Calculated properties

Formula	Symmetry	System	Theory	Remark	Substitution energy E_sub [eV]
Mo2SSe3	P3m1, no. 156	P_{S} defect, on 1 of 4 sublattice sites	PET-OMAD-S (machine-learned potential)	doubtful: it includes the strain energy of another functional's geometry	1.37